DFT results

Calculations on Mn₂Fe₃In₄ [P-3m1, No. 164] (at 12 GPa) with r2SCAN yield a V/N of 15.0 Å3/atom. With r²SCAN+rVV10, we obtain for ZrSeTe [P3m1, No. 156] a V/N of 28.3 Å3/atom.